volume diffusion of boron in rhodium by r2SCAN+rVV10 (remark: the same calculation in r2SCAN missed its lab check) => sum of migration energy and any defect formation energy 2.23 eV
Ti diffusion along the (11-23)[1-100] symmetric tilt grain boundary in hcp Ru by PBEsol (remark: the same calculation in r2SCAN missed its lab check; may depend on the cell's width) => sum of migration energy along [11-2-2] and any defect formation energy 2.82 eV, activation energy difference relative to bulk diffusion, along the easiest direction -2.57 eV, ΔQ + E_seg for the direction of lowest activation energy, with ΔQ = Qgb − Q_bulk -3.44 eV
in-plane S diffusion along the coincidence interface between Ir(111) and Si-terminated 3C-SiC(111), commensurate 4:3 interface supercell, rotated 30°, SiC strained 1.9%/1.9% by r2SCAN (remark: this method missed its lab check; an idealized interface) => sum of migration energy along [-101] and any defect formation energy 2.48 eV, sum of migration energy along [1-21] and any defect formation energy 2.48 eV, activation energy difference relative to bulk diffusion, along the easiest direction -0.23 eV, ΔQ + E_seg for the direction of lowest activation energy, with ΔQ = Qgb − Q_bulk -1.46 eV
Ti diffusion along the Σ9 (221)[1-10] symmetric tilt grain boundary in fcc Al by r2SCAN (remark: this method missed its lab check) => sum of migration energy along [1-10] and any defect formation energy 1.55 eV, sum of migration energy along [11-4] and any defect formation energy 1.62 eV, activation energy difference relative to bulk diffusion, along the easiest direction -0.77 eV, ΔQ + E_seg for the direction of lowest activation energy, with ΔQ = Qgb − Q_bulk -0.77 eV
F migration along the Ti-terminated Rh(111)/TiN(111) coincidence interface, commensurate 16:13 interface supercell, rotated 13.9°, TiN strained -0.4%/-0.4% by PBEsol (remark: the same calculation in r2SCAN missed its lab check; an idealized interface) => sum of migration energy along [-101] and any defect formation energy 1.80 eV, sum of migration energy along [1-21] and any defect formation energy 1.80 eV, activation energy difference relative to bulk diffusion, along the easiest direction -0.66 eV, ΔQ + E_seg for the direction of lowest activation energy, with ΔQ = Qgb − Q_bulk -2.98 eV
interphase-boundary diffusion of Ti along coincidence-matched Rh(111)/Ta-terminated WC-prototype TaN(0001), commensurate 16:13 interface supercell, rotated 13.9°, TaN strained 1.5%/1.5% by RPBE (remark: the same calculation in r2SCAN missed its lab check; an idealized interface) => sum of migration energy along [-101] and any defect formation energy 2.84 eV, sum of migration energy along [1-21] and any defect formation energy 2.84 eV, activation energy difference relative to bulk diffusion, along the easiest direction -0.62 eV, ΔQ + E_seg for the direction of lowest activation energy, with ΔQ = Qgb − Q_bulk -0.48 eV
N GB diffusion in fcc Cu (along the Σ3(111)[1-10] STGB) by RPBE (remark: the same calculation in r2SCAN missed its lab check) => sum of migration energy along [1-10] and any defect formation energy 0.95 eV, sum of migration energy along [11-2] and any defect formation energy 0.95 eV, activation energy difference relative to bulk diffusion, along the easiest direction 0.09 eV, ΔQ + E_seg for the direction of lowest activation energy, with ΔQ = Qgb − Q_bulk 0.02 eV
Zn diffusion along the coincidence interface of Ru(0001) with Ti-terminated TiN(111), matched at 16:13 surface cells, rotated by 13.9°, TiN strained by 0.3% and 0.3% by RPBE (remark: the same calculation in r2SCAN missed its lab check; an idealized interface) => sum of migration energy along [2-1-10] and any defect formation energy 3.35 eV, sum of migration energy along [01-10] and any defect formation energy 3.35 eV, activation energy difference relative to bulk diffusion, along the easiest direction -1.06 eV, ΔQ + E_seg for the direction of lowest activation energy, with ΔQ = Qgb − Q_bulk -1.56 eV
Th migration along the Ti-terminated Ir(111)/TiN(111) coincidence interface, commensurate 16:13 interface supercell, rotated 13.9°, TiN strained 0.8%/0.8% by PBEsol (remark: the same calculation in r2SCAN missed its lab check; an idealized interface) => sum of migration energy along [-101] and any defect formation energy 3.15 eV, sum of migration energy along [1-21] and any defect formation energy 3.15 eV, activation energy difference relative to bulk diffusion, along the easiest direction -0.23 eV, ΔQ + E_seg for the direction of lowest activation energy, with ΔQ = Qgb − Q_bulk -0.95 eV
Li diffusion along the coincidence interface of Rh(111) with Al-terminated α-Al2O3(0001), matched at 3:1 surface cells, rotated by 30°, Al2O3 strained by -2.2% and -2.2% by r2SCAN (remark: this method missed its lab check; an idealized interface; the cell's two interfaces act on each other across the thin layer) => sum of migration energy along [-101] and any defect formation energy 1.16 eV, sum of migration energy along [1-21] and any defect formation energy 1.16 eV, activation energy difference relative to bulk diffusion, along the easiest direction -2.30 eV, ΔQ + E_seg for the direction of lowest activation energy, with ΔQ = Qgb − Q_bulk -3.16 eV
Mg impurity diffusion in bulk bcc-Mo by RPBE (remark: the same calculation in r2SCAN missed its lab check) => sum of migration energy and any defect formation energy 3.86 eV
diffusion of Al through the fcc Ir lattice by PBEsol (remark: the same calculation in r2SCAN missed its lab check) => sum of migration energy and any defect formation energy 4.45 eV